First-principles data

[LDA] tetragonal P42/nmc Hf0.75Zr0.25O2 with Si substituting 3.12% of the cations, zero stress, one Hf23Zr8SiO64 special quasirandom structure (SQS) (remark: the same calculation in r2SCAN+rVV10 missed its lab check; the tetragonal cell is distorted, and is tetragonal only on average): energy relative to the polar o-phase (Pca2_1) = 10.7 meV per formula unit
[r²SCAN on HSE06 geometries] wurtzite ZnO (P63mc), Ag on Zn's site next to a vacancy of Zn, charge -2, spin 1/2, about Cs symmetry, nucleus: Ag with 4 O at 1.97 to 2.39 Å, part of the defect and with the most spin: Voronoi spin population of the atom = 0.393 electrons
[PBEsol] W (Pm-3n), A15 structure, in shear on (001) along [010], other stresses relaxed: shear component of the Cauchy stress at an imposed shear strain of 21% = 20.4 GPa, shear component of the Cauchy stress at an imposed shear strain of 24.5% = 22.2 GPa, shear component of the Cauchy stress at an imposed shear strain of 28% = 22.6 GPa, shear component of the Cauchy stress at an imposed shear strain of 31.5% = 22.8 GPa, shear component of the Cauchy stress at an imposed shear strain of 35% = 22.9 GPa, shear component of the Cauchy stress at an imposed shear strain of 38.5% = 22.7 GPa
[HSE06] alpha-Al2O3 (R-3c), C on O's site next to N on O's site, in its lowest form at each charge (remark: the supercell may bias an open shell's anisotropy; not checked against measurements): ΔE^f (q = 0, hydrostatic, ΔV/V0 = -1.5%) = 158 meV, ΔE^f (q = 0, hydrostatic, ΔV/V0 = +1.5%) = -160 meV, E_form(ε_biax = -2%) − E_form(ε_biax = 0), (001) plane, q = 0 = 420 meV, E_form(ε_biax = +2%) − E_form(ε_biax = 0), (001) plane, q = 0 = -428 meV, formation energy at -1% strain under [100] uniaxial stress relative to the unstrained crystal, charge state 0, energetically most favourable orientation = 44 meV, formation energy at +1% strain under [100] uniaxial stress relative to the unstrained crystal, charge state 0, energetically most favourable orientation = -101 meV